With HSE06 hybrid DFT, we obtain for Cu7Co in Fm-3m (remark: not the ground state) a calculated E_gap of 0.00 eV.

Calculations on BaPb2F6 in Immm (pressurized to 2.5 GPa) with r2SCAN0 yield a calculated E_gap of 6.75 eV.

Calculations on MoPd2 in Cmcm with SevenNet-l3i5 (machine-learned potential) yield a cell volume per atom of 15.2 Å³ per atom.

With SCAN+rVV10, we obtain for Pt3Te4Se2 in R3 an E_form of -0.50 eV/atom.

With B3PW91, we obtain for LaBiO2Se in I4mm a calculated minimum vertical band gap of 2.719 eV.

With DFT (PBEsol), we obtain for CdSnSe in P3m1 a lowest zone-centre optic mode frequency (negative when imaginary) of 75.13 cm^-1.

Calculations on CsLi2F3 in I4/mmm with DFT-LDA yield an E_form of -3.03 eV/atom.

With HSE06 hybrid DFT, we obtain for Ta2CO in P3m1 an electronic density of states near the Fermi level (within about 0.2 eV) of 0.109 states/eV per atom, a VRH shear modulus G of 74.66 GPa, a VRH Young's modulus of 201.7 GPa, a c11 of 286.5 GPa, a c12 of 168.4 GPa and a c13 of 173.2 GPa.